DFT results

Crystal, Symmetry, System, Method, Remark, Result
AgMg2GaSe4, "Pmn21, no. 31", +2.4% biaxial strain in the (010) plane, CHGNet 0.3.0 (machine-learned potential), -, "energy relative to the unstrained cell 3.824 meV/atom; mean in-plane stress, positive in tension 1.040 GPa"
Ge3BiGaTe6, "R3m, no. 160", +1.2% biaxial strain in the (0001) plane, rev-vdW-DF2, -, "energy relative to the unstrained cell 1.507 meV/atom; mean in-plane stress, positive in tension 0.728 GPa"
CdSnS3, "R32, no. 155", +4.5% shear strain between [0001] and [11-20], SevenNet-0 (machine-learned potential), -, energy relative to the unstrained cell 1.888 meV/atom; shear stress 0.603 GPa
SrPbNb2O6, "P4/mmm, no. 123", +1% biaxial strain in the (001) plane, SevenNet-l3i5 (machine-learned potential), -, "energy relative to the unstrained cell 3.001 meV/atom; mean in-plane stress, positive in tension 3.432 GPa"
BaFe2P2I2, "Immm, no. 71", +0.5% uniaxial strain along [100], MACE-MPA-0 (machine-learned potential), doubtful: it relaxed to a cell whose proportions differ from the given one's by over 8%, "energy relative to the unstrained cell 0.117 meV/atom; uniaxial stress, positive in tension 0.229 GPa"
ordered Hf0.75Ti0.25S2, "P2/m, no. 10", +0.75% biaxial strain in the (001) plane, PET-OMAD-S+D3(BJ) (machine-learned potential), -, "energy relative to the unstrained cell 1.064 meV/atom; mean in-plane stress, positive in tension 1.166 GPa"
InGa5As5Sb, "P3m1, no. 156", -1.2% biaxial strain in the (0001) plane, SevenNet-l3i5 (machine-learned potential), -, "energy relative to the unstrained cell 2.315 meV/atom; mean in-plane stress, positive in tension -1.229 GPa"
bismuth antimonide, "R3m, no. 160", "+4.5% biaxial strain in the (11-20) plane, other dimensions held", PET-OMat-S (machine-learned potential), -, "energy relative to the unstrained cell 27.61 meV/atom; mean in-plane stress, positive in tension 2.082 GPa"
ordered GeS0.5Se0.5, -, "2D sheet, -1% biaxial strain in its plane", SevenNet-l3i5 (machine-learned potential), -, "energy relative to the unstrained cell 1.048 meV/atom; mean in-plane stress, positive in tension -0.426 N/m"
ordered GeS0.25Se0.75, "Pm, no. 6", -3% biaxial strain in the (001) plane, DFT-LDA, -, "energy relative to the unstrained cell 14.76 meV/atom; mean in-plane stress, positive in tension -3.670 GPa"
Ge9Sn2Si, "Cm, no. 8", +1.5% uniaxial strain along [001], GFN1-xTB (tight binding), -, "energy relative to the unstrained cell 1.455 meV/atom; uniaxial stress, positive in tension 1.225 GPa"
CsCaI2Br, "Pmmm, no. 47", +2% biaxial strain in the (001) plane, DFT (PBEsol), -, "energy relative to the unstrained cell 3.544 meV/atom; mean in-plane stress, positive in tension 0.697 GPa"
ordered Na0.5Li0.5WO2, "C2/m, no. 12", +3% uniaxial strain along [010], PET-OMat-S (machine-learned potential), -, "energy relative to the unstrained cell 1.755 meV/atom; uniaxial stress, positive in tension 1.167 GPa"
zinc-blende GaAs, F-43m, +2% biaxial strain in the (110) plane, Tersoff (force field), -, "energy relative to the unstrained cell 7.697 meV/atom; mean in-plane stress, positive in tension 2.705 GPa"
Sb4Ga2Se6Te3, -, "sheet, +4% biaxial strain in its plane", DFT (PBE), -, "energy relative to the unstrained cell 9.068 meV/atom; mean in-plane stress, positive in tension 1.313 N/m"
hexagonal cadmium sulfide, -, +1% biaxial strain in the (0001) plane, CHGNet 0.3.0+D3(BJ) (machine-learned potential), -, "energy relative to the unstrained cell 1.610 meV/atom; mean in-plane stress, positive in tension 0.904 GPa"